Simulation summary

Q: What does DFT-HSE06 give for interstitial H at the Σ3 (111)[1-10] symmetric tilt grain boundary in diamond-cubic Si (charge state +1, one solute atom per 1.16 nm²) (remark: not checked against measurements; no finite-size charge correction)?
A: The segregation energy at the most stable site, relative to an interstitial site in bulk Si (negative = favorable segregation) is -0.07 eV.